At the HSE06 level, the (N_O + Mg_Si) complex in α-quartz SiO2 (charge +2, spin 1/2, about C1 symmetry, nucleus: O with 1 N at 1.47 Å, 1 Si at 1.70 Å and 1 Mg at 2.00 Å, 1.47 Å from the atom with the most spin) shows an oxygen-17 hyperfine interaction tensor eigenvalue closest to zero of 4.35 MHz, an oxygen-17 hyperfine interaction tensor eigenvalue with the middle absolute value of 6.09 MHz, a principal component of A(¹⁷O) with the largest absolute value of -28.5 MHz and a core-polarisation term of the isotropic ¹⁷O HFCC of 6.65 MHz.